Ru$_2$TaMg (space group Fm$\bar{3}$m), $\mathrm{Hf_{Ta}}$, x_Hf = 12.5% by v2-sregTM => density of states within about 0.4 eV of the Fermi energy 0.750 states/eV per atom
Ga$_2$In$_2$N$_3$As (11$\bar{2}$0) (space group R3m), 7.1 Å thick film by r²SCAN => E$_{vac}$ − E$_{CBM}$ 4.53 eV